At the r2SCAN with spin-orbit coupling, self-consistent level, FeGa (#123) shows a self-consistent r2SCAN magnetocrystalline anisotropy constant K of -2.82 MJ/m³ and a magnetocrystalline anisotropy energy (MAE) per magnetic atom from self-consistent r²SCAN calculations of -0.454 meV.

According to DFT-r2SCAN, HfSi2N4 (#4) has a mass per unit volume of 5.54 g/cc, an energy relative to competing phases of 98 meV atom⁻¹ and a cohesive energy Ec of 6.36 eV/atom.